First-principles data

α-Zr [P63/mmc], (0001) surface, 10.3 Å film by PBEsol → work function 3.63 eV; vs experimental value: Zr (P63/mmc): work function 4.12 eV (thermionic emission)
trigonal InGaS<sub>2</sub> [P-3m1, No. 164], neutral antisite S on the Ga sublattice, biaxial ε<sub>∥</sub> = +0.75% on (0001), 32 atoms/cell by PBE+D3(BJ) → mean outward shift of the defect site's first shell of neighbours 0.136 Å, largest shift of a host atom 0.652 Å
trigonal CdGeN<sub>2</sub> [P3m1, No. 156] by PET-OMAD-S (machine-learned potential) → lowest optical phonon at the zone centre (negative if imaginary) 85.77 cm⁻¹
orthorhombic Zn<sub>2</sub>SeS [Pmn2<sub>1</sub>, No. 31] by PBE+U → computed band gap 1.93 eV